At the B2GP-PLYP-D3(BJ)//ωB97X-D3(BJ) level, the gas-phase dissociation In(dmp) → In + dmp (dmp: 3-dimethylaminopropyl) (remark: not checked against measurements) shows a BDE(0 K) of 2.53 eV.

At the r2SCAN+rVV10//rev-vdW-DF2 level, the surface dissociation step CCHCHCHCC* + * → CCCHCHCC* + H* on Al/Ni-terminated NiAl(110) (remark: the same calculation in rev-vdW-DF2 missed its lab check) shows an activation barrier relative to the adsorbed reactant of 0.96 eV.

According to HSE06 on r2SCAN geometries, a Zn atom (neighbours O at 2.03, 2.06, 2.10, 2.13 and 2.22 Å; H at 1.83 Å; nearest metal Ga at 2.86 Å; 1.83 Å from the defect) at interstitial H (charge 0; as H on metal; nearest metals Zn at 1.7 Å, Zn at 1.8 Å, Ga at 2.9 Å, Zn at 3.4 Å and Zn at 3.5 Å) in a-InGaZnO4 model prepared by cooling at 3 K/ps (remark: a learned potential made the glass; this form is never the stable one in HSE06) has an atomic s spin population ρs in the PAW sphere of -0.008 electrons, an on-site p spin magnetisation within the PAW radius of -0.002 electrons and a d-projected spin population within the atomic PAW sphere of 0.052 electrons.

According to HSE06 ΔSCF on r2SCAN+rVV10 geometries, an Al atom (bonded to O and 2 C, and to O of the surface) of intact adsorbed AlMe2(OiPr) on CH3-functionalized a-SiO2 with 4.1 Si-CH3 sites per nm² (surface concentration Γ = 0.69 nm⁻²) (remark: not checked against measurements; one small patch, and a learned potential made the glass) has an Al 2p3/2 core-electron binding energy shift (ΔCEBE) from Al attached to O and 2 C in gaseous (CH3)2AlOCH(CH3)2 of -0.95 eV.